Calculated properties

ZnTaTi₂ (P4/mmm); r2SCAN; resistivity–mean free path product along the worst axis: 18.6 ×10⁻¹⁶ Ω m²; spin polarization of the current: 14 %
Ga₂RhCa₃ (Pnma); r2SCAN; resistivity–mean free path product along the worst axis: 58.8 ×10⁻¹⁶ Ω m²
YFe3Ge2 (P63/mmc); r2SCAN; resistivity–mean free path product along the worst axis: 42.7 ×10⁻¹⁶ Ω m²
YLa₃Ba₃Se₈ (R3̄m); r²SCAN+rVV10; resistivity–mean free path product along the worst axis: 36.6 ×10⁻¹⁶ Ω m²